Formula  Functional  Ta-I distance (new bond in the first product) [Å]  Ta-I Mayer bond order (new bond in the first product)  Hirshfeld charge on the Ta in the first product [e]  H-O distance (new bond in the second product) [Å]  H-O Mayer bond order (new bond in the second product)
gas-phase proton-transfer reaction Ta(CH3O)5 + HI → Ta(CH3O)4I + CH3OH  ωB97X-D3(BJ)  2.73  0.91  0.77  0.96  0.98